formula & symmetry & case & functional & remark & energy to exchange two nearby atoms [eV] \\
\hline
Mn-Fe compound MnFe$_8$ & I4/mmm & Fe and Mn on each other's sites, charge: 0 & DFT-r2SCAN & - & -0.18 \\
calcium manganese germanide (CaMn$_2$Ge$_2$) & I4/mmm & Ge and Mn on each other's sites, charge: 0 & DFT-r2SCAN & - & 2.60 \\
La-Sn compound LaSn & Cmcm & La and Sn on each other's sites, charge: 0 & DFT-r2SCAN & - & 3.76 \\
tellurite (TeO$_2$) & - & O and Te on each other's sites, charge: 0 & r2SCAN+rVV10 & ends as another defect, in which an exchanged atom lies far from the site that it was given & 6.29 \\
zinc bromide (ZnBr$_2$) & I4$_1$/acd & Br and Zn on each other's sites, charge: 0 & r2SCAN+rVV10 & ends as another defect, in which an exchanged atom lies far from the site that it was given & 4.83 \\
ZnRh2O4 & Fd-3m & Rh and Zn on each other's sites, charge: 0 & DFT-r2SCAN & - & 1.80 \\
Cr3Si-type Mo$_3$Si & - & Mo and Si on each other's sites, charge: 0 & DFT-r2SCAN & - & 3.24 \\
Sc-Mg-Pd compound Sc$_4$MgPd$_5$ & P4/mmm & Mg and Sc on each other's sites, charge: 0 & DFT-r2SCAN & - & 0.05 \\
strontium tantalum oxide (Sr$_6$TaO$_8$) & Fm-3m & Sr and Ta on each other's sites, charge: 0 & DFT-r2SCAN & - & 3.06 \\
tungsten phosphide (WP$_2$) & Cmc2$_1$ & P and W on each other's sites, charge: 0 & DFT-r2SCAN & - & 4.58 \\
sillenite-type Bi$_{12}$VO$_{20}$ & - & Bi and V on each other's sites, charge: 0 & r2SCAN+U & - & 0.39 \\
Ta3Ni2Si & Fd-3m & Ni and Si on each other's sites, charge: 0 & DFT-r2SCAN & - & 1.08 \\
La$_3$B$_2$N$_5$ & P2$_1$/c & B and La on each other's sites, charge: 0 & DFT-r2SCAN & ends as another defect, in which an exchanged atom lies far from the site that it was given & 6.74 \\
Ga$_2$GeO$_5$ & Pnnm & Ga and Ge on each other's sites, charge: 0 & DFT-r2SCAN & - & 0.46 \\
CoSb2-type RhP$_2$ & - & P and Rh on each other's sites, charge: 0 & DFT-r2SCAN & - & 3.92 \\
magnesium vanadium oxide (MgV$_2$O$_4$) & I4$_1$/a & Mg and V on each other's sites, charge: 0 & r2SCAN+U & - & 0.75 \\